Simulation summary

[SevenNet-l3i5 (machine-learned potential)] Ag3Ir4 (space group I4/mmm): incompressibility = 179 GPa
[rev-vdW-DF2] ordered SnSe0.75Te0.25 (space group Pm), on the lattice of Ge4Se3Te: theoretical band gap Eg = 0.0 eV
[r²SCAN] GeRh5 (space group C2/m), -1.5% biaxial strain in the (001) plane: maximum first-shell bond length around germanium = 2.695 Å, lattice strain perpendicular to the (001) planes = 1.114 %
[HSE06] In2MgS3 (space group P-3m1): average volume per atom = 21 Å^3/atom
[PBEsol] L12 CoPt3: atomic orbital magnetic moment (most magnetic element) = 0.055 μB
[r²SCAN] AgAuBr2CuI2 (space group Aem2): density of states within about 0.4 eV of the Fermi energy = 0.800 states/eV per atom, relative energy vs. C2 ordering = 0.736 meV per atom
[PET-OMAD-S (machine-learned potential)] BaGePRu2 (space group I4mm): formation enthalpy = -0.7 eV atom⁻¹
[PBEsol] AgCo2Nb (space group P4/mmm), P4/mmm order with 67% unlike pairs: density of states within about 0.4 eV of the Fermi energy = 0.466 states/eV per atom, relative energy vs. Fm-3m ordering = -9.362 meV per atom
[PBEsol+SOC] Co9FeNi2 (space group P3m1): theoretical band gap Eg = 0.0 eV
[PET-MAD-S 1.6 (machine-learned potential)] PdSiZr (space group Pnma), +3% biaxial strain in the (001) plane: average volume per atom = 17 Å^3/atom
[r²SCAN] Fe5NiPt6 (space group Cmmm): lattice parameter a = 3.879 Å, cell length b = 11.63 Å, cell parameter along the c axis = 7.356 Å, density = 15.09 g/cm3, average distance from each atom to its closest neighbor = 2.633 Å
[PET-OMat-S (machine-learned potential)] Mn3NbTi2 (space group P4/mmm), -0.75% uniaxial strain along [001]: energy relative to the unstrained structure = 0.652 meV per atom, applied uniaxial stress (σ > 0 for tension) = -1.993 GPa
[AM05] magnesium metatitanate (MgTiO3) (space group Cmcm): hole conductivity effective mass (directional harmonic mean) = 0.757 m_0
[SevenNet-l3i5 (machine-learned potential)] strontium metatantalate (SrTa2O6) (space group C2/m), +1.5% biaxial strain in the (100) plane, other dimensions held: energy relative to the unstrained structure = 4.581 meV per atom, average of the two in-plane principal stresses (tension taken as positive) = 3.139 GPa
[r²SCAN] Ir2MnTa (space group Pmmm), at 6 GPa (remark: not the ground state): magnetic moment = 0.1 μB/atom
[r²SCAN] Cu4AgGa (space group Cmmm), on the lattice of Au4AgGa: density of states within about 0.2 eV of the Fermi energy = 0.337 states/eV per atom